Q: What does DFT-PBEsol give for ScFeCr$_2$O$_6$ in R3, no. 146 (remark: not the ground state)?
A: The E$_{form}$ is -2.17 eV atom⁻¹.

Q: What does DFT-PBEsol give for Be$_2$Zn$_3$Te$_5$ in R3m, no. 160?
A: The E$_{form}$ is -0.35 eV atom⁻¹.

Task: estimate the DFT-r2SCAN result for Fe$_6$GaGe in P$\bar{6}$m2, no. 187.
Answer: E$_{form}$ -0.08 eV atom⁻¹

Task: estimate the DFT-r2SCAN result for Nb$_2$W$_5$ in R$\bar{3}$m, no. 166.
Answer: E$_{form}$ -0.06 eV atom⁻¹

Task: estimate the r²SCAN+rVV10 result for Fe2MoTe6 in C2/m (remark: doubtful: the cells may differ in a second way, such as a distortion that only some of them made, so their differences needn't come from the stated change).
Answer: E$_{form}$ -0.01 eV atom⁻¹

Task: estimate the DFT (LDA) result for AgAlSiO$_4$ in I$\bar{4}$, no. 82 (remark: doubtful: it includes the strain energy of another functional's geometry).
Answer: E$_{form}$ -2.57 eV atom⁻¹

Q: What does MACE-MPA-0 (machine-learned potential) give for Bi$_2$RuAlO$_6$ in R$\bar{3}$, no. 148?
A: The E$_{form}$ is -1.61 eV atom⁻¹.

Q: What does RPA@r²SCAN give for InScPt$_2$Ga$_2$ in P$\bar{3}$m1, no. 164?
A: The E$_{form}$ is -0.76 eV atom⁻¹.